When Co diffusion via vacancies in hexagonal WC (space group P-6m2) (substitutional on the C site, paired with V_C) is calculated with optB86b-vdW on r²SCAN geometries (remark: not checked against measurements), the vacancy–solute binding energy, positive for attraction is 0.88 eV.